* N absorbed interstitially just beneath the CoSi(100) surface with Co/Si termination, nitrogen overlayer of 10.3 atoms/nm² (8 per cell), most loosely bound atom at its most stable interstitial site within a depth of 2.15 Å, others left adsorbed: rev-vdW-DF2 (remark: this method missed its lab check on pure metals; metastable, as a structure with a displaced host atom lies lower; reference state: metastable, as a structure with another adatom moved lies over 1 eV lower) relative energy vs. surface N -0.27 eV